Calculated properties

compound, symmetry, system, method, result
Ba4Se3S, "R-3m, no. 166", at a temperature of 300 K, r²SCAN+rVV10, lattice thermal conductivity within one 100 nm grain (a) 3.9 W/(m K); lattice thermal conductivity within one 100 nm grain (b) 3.9 W/(m K); lattice thermal conductivity within one 100 nm grain (c) 3.5 W/(m K)
SrLa3MgAlO8, Amm2, electrons, HSE06 with spin–orbit coupling, Seebeck coefficient at 900 K (doping 1e+18 per cm³) -555 μV/K; Seebeck coefficient at 900 K (doping 1e+19 per cm³) -358 μV/K; Seebeck coefficient at 900 K (doping 1e+20 per cm³) -173 μV/K